Calculated properties

| crystal | space group | case | functional | result |
|---|---|---|---|---|
| monoclinic barium nickel iron nitride BaNi₂Fe₂N₄ | Pm | - | DFT-r2SCAN | total magnetic moment per atom 0.38 Bohr magnetons per atom |
| Li5AlTc8N16 | C2/m | - | r²SCANh | theoretical bandgap 0.66 eV |
| ZrTiVMn3 | P-3m1 | (01-11) surface | DFT-r2SCAN | work function Φ 3.75 eV |
| orthorhombic zirconium oxide Zr₃O (031) surface | Imma | - | DFT-r2SCAN | work function Φ 3.93 eV |
| hexagonal scandium nitride Sc₇N | P6₃/mmc | - | DFT-r2SCAN | E_form -0.54 eV atom⁻¹ |
| tetragonal intermetallic Mn₂IrPd₂Be | P4/mmm | - | DFT-r2SCAN | total magnetic moment per atom 0.04 Bohr magnetons per atom |
| monoclinic iron hafnium zirconium sulfide FeHfZrS₅ | C2/m | - | r²SCAN+rVV10 | volume 21.8 A^3/atom |
| monoclinic vanadium oxide V₃O₄ | P2/c | - | DFT-r2SCAN | shear modulus G 84 GPa; E-modulus 209 GPa |
| rhombohedral lead tin sulfide PbSn₃S₄ | R3 | spin-restricted | r²SCAN+rVV10 | E_form -0.52 eV atom⁻¹ |
| tetragonal intermetallic CrFe₃Ru₄ | P4/mmm | - | DFT-r2SCAN | shear modulus G 107 GPa; E-modulus 277 GPa |
| monoclinic niobium oxide Nb₅O₆ | C2/m | - | DFT-r2SCAN | theoretical density 6.84 g/cm³; E_coh per atom 6.74 eV atom⁻¹; electronic density of states at the Fermi level N(EF) 0.292 per eV per atom |
| CrO(PO4) | Ama2 | - | r²SCAN+U | volume 15.2 A^3/atom |